RPA@r2SCAN gives tetragonal TaMo3W2Al2 [I4mm, no. 107] a mixing enthalpy with respect to P4/mmm Ta2WAl and P4/mmm Mo2WAl of 25.28 meV per atom. LAK gives tetragonal Ta3MoW2Al2 [I4mm, no. 107] (remark: doubtful: it includes the strain energy of another functional's geometry) a mixing enthalpy with respect to P4/mmm Ta2WAl and P4/mmm Mo2WAl of 15.91 meV per atom.